Compound  Symmetry  System  Theory  Remark  Hole mass (harmonic mean over directions) [m_e]
Mg4Se3Te  P3m1, No. 156  -  LDA  -  0.458
rutile SnO2  P42/mnm  -  PBE  -  1.499
Ge3N8Si3  Imm2, No. 44  +3% biaxial strain in the (001) plane  PBE+D3  -  0.727
MgO2Zn  P3m1, No. 156  -  PBEsol  doubtful  0.738